Computed values

At the r2SCAN+rVV10 level, amorphous Si23.8Ca18.7O39.6N17.8 (remark: a learned potential made the glass) shows a mass density (ρ) of 2.93 g/cm^3.